PBEsol+DMFT run on tetragonal Rb2MnCl4 (rubidium tetrachloromanganate(II)) (space group I4/mmm) (remark: not the ground state) finished: largest persistent d-electron local moment in the paramagnet = 4.843 μB, maximum instantaneous local moment of a d shell = 4.859 μB
Stillinger-Weber (force field) run on monoclinic Cd3Zn3SeSTe4 (space group Pm), superlattice with 1/1 periodicity finished: cell volume per atom = 28.4 A^3/atom
PBEsol run on cubic Ni3Sb (nickel antimonide) (space group Pm-3m) finished: DOS within ~0.4 eV of EF = 0.770 states/eV per atom
LAK run on Ti2Pb (space group Cmcm) (remark: doubtful: it includes the strain energy of another functional's geometry) finished: formation energy = 0.09 eV/atom